Computed values

Within LAK, the niobium cobalt nickel silicide Nb3CoNi2Si3 (P3m1) ((0001) biaxial strain, ε_∥ = +1%, ε_⊥ = 0) (remark: doubtful: the average over energy may be far from the value at the Fermi level itself, and can even change the other way) is found to have a D(E) averaged from about 0.2 eV below to about 0.2 eV above E_F of 0.470 states/eV per atom.
Within HSE12s, γ-CuTi (+2.25% [110]/[001] shear strain) is found to have a D(E) averaged from about 0.2 eV below to about 0.2 eV above E_F of 0.463 states/eV per atom, a mean Fermi velocity ⟨v_F⟩ of 4.380 10⁵ m/s, an E_strained − E_unstrained of 1.851 meV/atom and a τ_shear of 1.767 GPa.